crystal & system & functional & remark & result \\
\hline
InGaZnO4 in the amorphous state & 12 O atoms (those within 4 Å of the defect) at an O vacancy (charge +2; the missing O was bonded to 2 In, 1 Ga and 1 Zn; nearest metals In at 2.3 Å, In at 2.3 Å, Zn at 2.5 Å, Ga at 2.9 Å and Ga at 3.2 Å) & r2SCAN & not checked against measurements; a learned potential made the glass; without the cell's charged background, about 0.2 eV higher per unit of positive charge & mean initial-state O 1s binding-energy shift (relative to the same atoms without the defect) 0.25 eV \\
non-crystalline In-Ga oxide of metal composition In:Ga = 3:1 & 108 O atoms, defect-free, quenched sample 1 & r2SCAN & not checked against measurements; a learned potential made the glass & mean initial-state O 1s binding-energy shift (of the 26 bonded to 2 In and 1 Ga, relative to the mean of all) -0.12 eV; mean initial-state O 1s binding-energy shift (of the 7 bonded to 2 In and 2 Ga, relative to the mean of all) 0.43 eV; mean initial-state O 1s binding-energy shift (of the 14 bonded to 3 In, relative to the mean of all) -0.28 eV; mean initial-state O 1s binding-energy shift (of the 18 bonded to 3 In and 1 Ga, relative to the mean of all) 0.16 eV; mean initial-state O 1s binding-energy shift (of the 33 bonded to 4 In, relative to the mean of all) 0.00 eV; mean initial-state O 1s binding-energy shift (of the 7 bonded to 1 In and 2 Ga, relative to the mean of all) -0.08 eV \\
amorphous In-Zn oxide (In:Zn = 1:3) & 11 O atoms (those within 4 Å of the defect) at an O vacancy (charge +2; the missing O was bonded to 1 In and 3 Zn; nearest metals Zn at 1.9 Å, In at 2.6 Å, Zn at 2.7 Å, Zn at 2.7 Å and Zn at 3.1 Å) & r2SCAN & not checked against measurements; a learned potential made the glass; without the cell's charged background, about 0.2 eV higher per unit of positive charge & mean initial-state O 1s binding-energy shift (relative to the same atoms without the defect) 0.29 eV \\